Calculations on BaSr(CN₂)Br₂ [#8] with r²SCAN yield an electrons per atom (filled shells, Ba 5p) of 6.0, a band centre from the valence band top (filled shells, Ba 5p) of -11.43 eV, an electrons per atom (filled shells, C 2p) of 1.9, a band centre from the valence band top (filled shells, C 2p) of -4.15 eV, an electrons per atom (filled shells, N 2p) of 4.2 and a band centre from the valence band top (filled shells, N 2p) of -2.38 eV.
Calculations on MgHf₂Zn₆ [#191] with r²SCAN yield an electrons per atom (filled shells, Hf 5d) of 3.8, a band centre from the Fermi level (filled shells, Hf 5d) of -2.03 eV, an electrons per atom (filled shells, Zn 3d) of 9.9 and a band centre from the Fermi level (filled shells, Zn 3d) of -7.49 eV.
With r²SCAN, we obtain for orthorhombic NiGe an electrons per atom (filled shells, Ni 3d) of 8.9, a band centre from the Fermi level (filled shells, Ni 3d) of -2.57 eV, an electrons per atom (filled shells, Ge 4s) of 1.5, a band centre from the Fermi level (filled shells, Ge 4s) of -9.19 eV, an electrons per atom (filled shells, Ge 4p) of 2.9 and a band centre from the Fermi level (filled shells, Ge 4p) of -4.19 eV.
Calculations on Sr₂CuZn₄Ga₃ [#115] with r²SCAN yield an electrons per atom (filled shells, Ga 4p) of 3.3 and a band centre from the Fermi level (filled shells, Ga 4p) of -2.27 eV.
With r2SCAN+rVV10, we obtain for Sr₂InSnSe₅ [#36] an electrons per atom (filled shells, Se 4p) of 4.9 and a band centre from the Fermi level (filled shells, Se 4p) of -2.68 eV.
With r²SCAN, we obtain for VGa₂Al [#119] an electrons per atom (filled shells, Al 3p) of 2.1 and a band centre from the Fermi level (filled shells, Al 3p) of -4.60 eV.
With r²SCAN, we obtain for LiWSbO₆ [#60] an electrons per atom (filled shells, O 2p) of 4.9 and a band centre from the valence band top (filled shells, O 2p) of -2.27 eV.
With r2SCAN+U, we obtain for FeSc2TiO6 [P1] an electrons per atom (filled shells, Fe 3d) of 6.1, a band centre from the valence band top (filled shells, Fe 3d) of -3.49 eV, an electrons per atom (filled shells, Sc 3d) of 1.2, a band centre from the valence band top (filled shells, Sc 3d) of -4.36 eV, an electrons per atom (filled shells, Ti 3d) of 1.9 and a band centre from the valence band top (filled shells, Ti 3d) of -4.67 eV.
With r2SCAN+rVV10, we obtain for orange HgI₂ [#137] an electrons per atom (filled shells, Hg 5d) of 10, a band centre from the valence band top (filled shells, Hg 5d) of -6.24 eV, an electrons per atom (filled shells, I 5p) of 5.4 and a band centre from the valence band top (filled shells, I 5p) of -1.59 eV.
With r²SCAN, we obtain for Rb₂PtF₈ [#12] an electrons per atom (filled shells, Rb 4p) of 6.0, a band centre from the valence band top (filled shells, Rb 4p) of -7.18 eV, an electrons per atom (filled shells, Pt 5d) of 7.0, a band centre from the valence band top (filled shells, Pt 5d) of -4.37 eV, an electrons per atom (filled shells, F 2p) of 5.5 and a band centre from the valence band top (filled shells, F 2p) of -2.51 eV.
Calculations on Mg₈Pt₂Au [#71] with r²SCAN yield an electrons per atom (filled shells, Pt 5d) of 9.5, a band centre from the Fermi level (filled shells, Pt 5d) of -3.41 eV, an electrons per atom (filled shells, Au 5d) of 9.8 and a band centre from the Fermi level (filled shells, Au 5d) of -5.14 eV.
With r2SCAN+rVV10, we obtain for Ag2GaCl6 [C2/c] an electrons per atom (filled shells, Ag 4d) of 9.7, a band centre from the Fermi level (filled shells, Ag 4d) of -2.81 eV, an electrons per atom (filled shells, Ga 4s) of 0.9, a band centre from the Fermi level (filled shells, Ga 4s) of -8.84 eV, an electrons per atom (filled shells, Ga 4p) of 1.5 and an electrons per atom (filled shells, Cl 3p) of 5.4.
Calculations on Cs₃Er(AsO₄)₂ [#164] with r²SCAN yield an electrons per atom (filled shells, Cs 5p) of 5.9, a band centre from the valence band top (filled shells, Cs 5p) of -6.43 eV, an electrons per atom (filled shells, Er 5d) of 1.2, a band centre from the valence band top (filled shells, Er 5d) of -2.97 eV, an electrons per atom (filled shells, As 4s) of 0.5 and a band centre from the valence band top (filled shells, As 4s) of -7.84 eV.
With r2SCAN+rVV10, we obtain for CsEu₂Cl₅ [#140] an electrons per atom (filled shells, Cl 3p) of 5.5 and a band centre from the valence band top (filled shells, Cl 3p) of -5.10 eV.
Calculations on Cd₂SbP₂I [#15] with r2SCAN+rVV10 yield an electrons per atom (filled shells, Cd 4d) of 10, a band centre from the valence band top (filled shells, Cd 4d) of -8.38 eV, an electrons per atom (filled shells, Sb 5s) of 1.7, a band centre from the valence band top (filled shells, Sb 5s) of -8.91 eV, an electrons per atom (filled shells, Sb 5p) of 3.5 and an electrons per atom (filled shells, P 3p) of 3.8.
With r²SCAN, we obtain for La₆Sn₃N₂ [#139] an electrons per atom (filled shells, Sn 5p) of 3.1, a band centre from the Fermi level (filled shells, Sn 5p) of -1.16 eV, an electrons per atom (filled shells, N 2p) of 3.9 and a band centre from the Fermi level (filled shells, N 2p) of -2.81 eV.